Simulation summary

chalcopyrite As2GeZn (space group No. 122), uniaxially strained by -3% along [100]; SevenNet-0 (machine-learned potential); lowest optical phonon at the zone centre (negative if imaginary) 63.72 cm⁻¹